Computed values

Task: estimate the r2SCAN result for the (110) surface plane of CeSiO4 (I41/amd) (9.9 Å thin film).
Answer: ionization potential (IP) 7.65 eV

Task: estimate the LDA result for the (100) surface plane of LiZnPO4 (I-4) (11.8 Å thin film).
Answer: ionization potential (IP) 7.90 eV

Q: What does optB88-vdW give for the (110) surface plane of Sr2ZnPAs (Cmc21) (12.2 Å thin film)?
A: The ionization potential (IP) is 2.97 eV.

Q: What does WC give for the (10-11) surface plane of SrRu2O6 (P63/mcm) (4.1 Å thin film)?
A: The ionization potential (IP) is 5.38 eV.

Q: What does LDA give for a (10-10) film of Na3Ba3As2Bi (about 7 Å thick (on the ordered crystal's own axes), with Ca for the outermost Ba)?
A: The ionization potential (IP) is 3.21 eV.

Task: estimate the r2SCAN result for the (11-20) surface plane of Li2Ba2PSb (P-6m2) (4.7 Å thin film).
Answer: ionization potential (IP) 2.72 eV

Task: estimate the PBEsol result for the (100) surface plane of BeZn2SSe2 (Imm2) (5.7 Å thin film).
Answer: ionization potential (IP) 5.73 eV

Q: What does r2SCAN+rVV10 give for the (11-20) surface plane of CsMnVCl6 (P312) (9.5 Å thin film)?
A: The ionization potential (IP) is 6.12 eV.

Task: estimate the HISS result for a neutral S monovacancy (site 8 of 9) in a sheet of W2Mo3S9Se (periodic cell with 30 atoms) (remark: doubtful).
Answer: ionization potential (IP) 6.10 eV

Task: estimate the r2SCAN result for the (11-20) surface plane of Ga5NP3As (R3m) (3.8 Å thin film).
Answer: ionization potential (IP) 5.93 eV

Q: What does PBEsol give for the (100) surface plane of ordered Cd0.8Zn0.2S (Imm2) (8.1 Å thin film)?
A: The ionization potential (IP) is 6.01 eV.

Q: What does r2SCAN+D3(BJ) give for the (010) surface plane of ordered GaP0.6Sb0.4 (Imm2) (10.1 Å thin film)?
A: The ionization potential (IP) is 4.82 eV.

Task: estimate the HSE06 result for the (010) surface plane of FeBi2F8 (C2/m) (7.3 Å thin film).
Answer: ionization potential (IP) 5.88 eV

Task: estimate the PBEsol result for the (11-20) surface plane of SrBi2O6 (P-31m) (5.6 Å thin film).
Answer: ionization potential (IP) 7.11 eV

Q: What does HSE06 give for the (100) surface of CdSn4Se5 (I4/m) (14.0 Å film)?
A: The ionization potential (IP) is 4.44 eV.

Q: What does revTPSS give for the (11-20) surface plane of wurtzite AlP (P63mc) (3.9 Å thin film)?
A: The ionization potential (IP) is 6.03 eV.